- double perovskite MoNiSr₂O₆ in I4/m: HSE06, on the structure from r2SCAN+U ion-clamped dielectric constant from the HSE06 hybrid functional 4.73
- monoclinic BaN₆ in P2₁/m: HSE06, on the structure from r2SCAN+rVV10 ion-clamped dielectric constant from the HSE06 hybrid functional 2.94
- double perovskite WMgLaNaO₆ in C2/m: HSE06, on the structure from r2SCAN ion-clamped dielectric constant from the HSE06 hybrid functional 3.88
- orthorhombic SnTe in Pnma: HSE06, on the structure from r2SCAN+rVV10 ion-clamped dielectric constant from the HSE06 hybrid functional 19.30; vs experimental value: SnTe (cubic, Fm-3m): electronic permittivity = 46.3 (298 K)
- K3Cu(CN)4 in R3c: HSE06, on the structure from r2SCAN+rVV10 ion-clamped dielectric constant from the HSE06 hybrid functional 2.45
- trigonal SnAl₂Ga₃La₃O₁₄ in P321: HSE06, on the structure from r2SCANh ion-clamped dielectric constant from the HSE06 hybrid functional 3.48
- trigonal Sr₂BaO₃ in P3̄m1: HSE06, on the structure from r2SCAN ion-clamped dielectric constant from the HSE06 hybrid functional 3.50
- pyrochlore Hf₂La₂O₇: HSE06, on the structure from r2SCAN ion-clamped dielectric constant from the HSE06 hybrid functional 4.05
- orthorhombic SnLu₂O₅ in Cmcm: HSE06, on the structure from r2SCAN+rVV10 ion-clamped dielectric constant from the HSE06 hybrid functional 3.40
- YMn3Al4O12 in Im-3: HSE06, on the structure from r2SCAN+U ion-clamped dielectric constant from the HSE06 hybrid functional 4.31
- tetragonal Mo₂TaO₆ in P4₂/mnm: HSE06, on the structure from r2SCAN ion-clamped dielectric constant from the HSE06 hybrid functional 8.81
- triclinic Cs₃B₃Se₁₀ in P1̄: HSE06, on the structure from r2SCAN+rVV10 ion-clamped dielectric constant from the HSE06 hybrid functional 4.55
- orthorhombic In₄AsP₃ in Amm2: HSE06, on the structure from r2SCANh ion-clamped dielectric constant from the HSE06 hybrid functional 9.64
- tetragonal Al₂CTe in I4̄2d: HSE06, on the structure from r2SCAN ion-clamped dielectric constant from the HSE06 hybrid functional 8.17
- tetragonal AgYBa₂O₄ in P4/mmm: HSE06, on the structure from r2SCAN ion-clamped dielectric constant from the HSE06 hybrid functional 3.84
- α-Li₃BN₂: HSE06, on the structure from r2SCAN ion-clamped dielectric constant from the HSE06 hybrid functional 3.58